DFT results

| compound | case | method | remark | result |
|---|---|---|---|---|
| N on O's site in amorphous InGaZnO4 (cooled at 3 K/ps) | at an O site originally bonded to Zn at 1.99 Å, In at 2.03 Å, In at 2.05 Å, Fermi level at the conduction band minimum, against ½N2 and ½O2 | HISS | a learned potential made the glass; not checked against measurements, and a related check on crystals missed; one site in one model | formation energy (charge +1) 6.42 eV; formation energy (charge -1) 3.79 eV |
| Mo(CH2CHCH2)(CO) adsorbed on Mo(110) | - | r2SCAN+rVV10//rev-vdW-DF2 | the same calculation in rev-vdW-DF2 missed its lab check | formation energy (against Mo(s), CH4(g), H2O(g) and H2(g)) 2.85 eV |
| interstitially incorporated O2 molecule in amorphous gallium-zinc oxide (Ga:Zn molar ratio of 5:1) | relative to gas-phase O2 with the Fermi level at the bottom of the conduction band, in the configuration beside a void that for defect charge 0 is triplet O2, one oxygen atom bonded to zinc at 2.46 Å and the other to no metal | DD-PBE0 | a learned potential made the glass; not checked against measurements, and a related check on crystals missed; without dispersion; one site in one model | formation energy (charge 0) 1.66 eV; formation energy (charge -1) -0.01 eV; formation energy (charge -2) -1.60 eV |
| CH3CC adsorbed on Al/Ni-terminated NiAl(110) precovered with 12.8 Al per nm² | 0.94 nm² cell | r2SCAN+rVV10//rev-vdW-DF2 | the same calculation in rev-vdW-DF2 missed its lab check on clean surfaces | formation energy (against CH4(g) and H2(g)) 4.31 eV; change in adsorption energy from the clean surface (positive if weaker) 0.51 eV |
| an O vacancy near the interface of SiO2 on GaN(1-100) | 1.4 Å into the amorphous SiO2 from interface 2, at a site bonded to 2 Si, Fermi level at the VBM of GaN, against O2 molecules | DFT (r2SCAN) | one site in one model; not checked against measurements | formation energy (charge +2) 3.49 eV; formation energy (charge +1) 4.69 eV; formation energy (charge 0) 5.36 eV |
| OH(ads) on O-precovered Rh(111) with an O areal density of 7.9 × 10^14 cm⁻² | A = 1.01 nm² | r2SCAN+rVV10//rev-vdW-DF2 | the same calculation in rev-vdW-DF2 missed its lab check on clean surfaces; the layer rearranges into a higher form than its reference, and a lower one may exist; the search may have missed a lower arrangement of the layer; the slab's lower magnetic state isn't used | formation energy (against H2O(g) and H2(g)) 0.60 eV; change in adsorption energy from the clean surface (positive if weaker) 0.79 eV |
| an O vacancy near the interface of SiO2 on 4H-SiC(11-20) | 4.7 Å into the amorphous SiO2 from interface 2, at a site bonded to 2 Si, Fermi level at the VBM of 4H-SiC, against O2 molecules | hybrid DFT (HSE06) | one site in one model; not converged with the cell's size; not checked against measurements | formation energy (charge +2) 3.44 eV |
| TiH(NH) adsorbed on the N/Ti termination of TiN(100) | - | r2SCAN+rVV10//rev-vdW-DF2 | the same calculation in rev-vdW-DF2 missed its lab check | formation energy (against Ti(s), NH3(g) and H2(g)) -0.42 eV |
| RuO(Me-amd)(ads) on Ru(10-11) | Me-amd: N,N'-dimethylacetamidinate | rev-vdW-DF2 | this method missed its lab check | formation energy (against Ru(s), CH4(g), NH3(g), H2O(g) and H2(g)) 2.40 eV |
| SiBrI on Si-terminated C54-TiSi2(111) | - | RPBE//rev-vdW-DF2 | the same calculation in rev-vdW-DF2 missed its lab check; some starts fell apart, so it may be short-lived | formation energy (against HBr(g), SiH4(g), HI(g) and H2(g)) -1.39 eV |
| NH/CoSi2(111) (Si-terminated) | - | optB88-vdW//rev-vdW-DF2 | the same calculation in rev-vdW-DF2 missed its lab check | formation energy (against NH3(g) and H2(g)) 0.21 eV |
| SiHCl2 on Si-terminated tetragonal MoSi2(112) with 12.1 preadsorbed O atoms per nm² | A = 1.24 nm² | r2SCAN+rVV10//rev-vdW-DF2 | the same calculation in rev-vdW-DF2 missed its lab check on clean surfaces; the surface itself rearranges; the layer has a lower arrangement that the search missed; may include a further rebuilding of the surface | formation energy (against HCl(g), SiH4(g) and H2(g)) -1.98 eV |